1. cubic intermetallic V₃W₅ [Im3̄m], ε_[111] = -2.4%, uniaxial: MS-B86bl DOS within ~0.2 eV of E_F 0.552 states/eV per atom
2. orthorhombic BaIn₄O₇ (barium indium oxide) [Pmmn]: DFT-r2SCAN strong-absorption onset (α = 10 μm⁻¹) 3.220 eV, reflectance at 589 nm 13.63 %, RI at 589 nm 2.170, 589 nm extinction coefficient 0.014, RI at 193 nm 1.889, 193 nm extinction coefficient 0.629
3. monoclinic Cu₂ZnIn₂Se₅ (copper zinc indium selenide) [Cm]: DFT-r2SCAN formation energy -0.60 eV/atom
4. tetragonal ordered Mg₀.₂₅Zn₀.₅Hg₀.₂₅S [I4̄]: DFT-HSE06 calculated direct band gap 2.608 eV
5. cyclohexasulfur (S), under an applied pressure of 1 GPa: DFT (LDA) harmonic mean of the directional hole effective masses 1.177 m_0
6. tetragonal MgSn₂S₂Se [I4mm]: DFT (LDA) (remark: doubtful: the gap is so narrow that the bands may be inverted) average electron effective mass 0.28 m_0
7. orthorhombic intermetallic MnPd₃Ag₄ [Immm], moments aligned ferromagnetically: MS1 calculated bandgap energy 0.00 eV
8. FeSi-type CrSi, under biaxial strain of +3% in the (111) plane, other dimensions fixed: BEEF-vdW ΔE vs. the undeformed cell 30.55 meV per atom, average in-plane stress (tensile positive) 12.66 GPa
9. Mo2CoPtAl8 [R3], -4.5% biaxial strain in the (10-10) plane: DFT (LDA) calculated bandgap energy 0.00 eV
10. CaIrAu [Imma]: DFT-r2SCAN formation energy -0.53 eV/atom
11. Ag3InP2O8 [C2/m], -1.5% biaxial strain in the (001) plane: DFT-HSE06 mean atomic volume 12.7 Å3/atom
12. Pd2SiGe2 [R3m]: optB88-vdW (remark: doubtful: it includes the strain energy of another functional's geometry) formation energy 0.19 eV/atom
13. trigonal Cs₂MoF₆ (cesium molybdenum fluoride) [P3̄m1]: BLYP mean atomic volume 20.6 Å3/atom
14. Au4Cu3Hg [I4/mmm]: DFT-r2SCAN (remark: doubtful) DOS within ~0.2 eV of E_F 0.322 states/eV per atom
15. Hf3AlP [Cmcm]: DFT (LDA) DOS within ~0.2 eV of E_F 0.708 states/eV per atom
16. Y6NbS12 [R-3]: MACE-MPA-0 (machine-learned potential) (remark: without LO-TO splitting) highest optical phonon frequency at Γ 338 cm⁻¹
17. orthorhombic YInHf₂O₇ (yttrium indium hafnium oxide) [Imma]: DFT-HSE06 formation energy -3.08 eV/atom
18. monoclinic intermetallic CoIrNi₂Cu₂ [C2/m]: MACE-MPA-0 (machine-learned potential) arithmetic mean of the Voigt and Reuss shear moduli 79.65 GPa, polycrystalline Young's modulus (Hill) 210.3 GPa, Poisson's ratio (Voigt–Reuss–Hill average) 0.320, aggregate compressional wave velocity V_P 5.123 km/s, S-wave velocity of the polycrystalline material 2.636 km/s, Debye temperature from elastic constants 384.2 K
19. orthorhombic intermetallic Co₅PtAl₆ [Cmmm]: PET-OMat-S (machine-learned potential) formation energy -0.65 eV/atom
20. trigonal Pb₆SSe₃Te₂ [P3m1]: DFT-HSE06 calculated direct band gap 0.976 eV
21. rhombohedral COS [R3m]: HSE06+D3 elastic constant C13 0.85 GPa, elastic constant C33 21.69 GPa, elastic constant C44 1.49 GPa, Poisson's ratio (Voigt–Reuss–Hill average) 0.280
22. orthorhombic HfGeO₄ [Cmmm], under biaxial strain of -1.2% in the (100) plane: DFT-HSE06 lattice parameter a 6.513 Å, length of lattice vector b 6.535 Å, lattice parameter c 3.003 Å, ρ 8.188 g/cm3, mean nearest-neighbour (NN) spacing 1.922 Å, minimum distance from O to its nearest neighbors 1.885 Å
23. monoclinic AlSiTe₃ [C2/m]: AK13 mean electronic dielectric constant ε_∞ 8.160, orientationally averaged refractive index in the long-wavelength limit 2.857
24. tetragonal NpAu₂Ge₂ (neptunium gold germanide) [I4/mmm]: DFT (LDA) (remark: not the ground state) DOS within ~0.2 eV of E_F 2.221 states/eV per atom, spin polarization near E_F 88.46 %, highest spin magnetic moment among all atomic sites 3.746 μB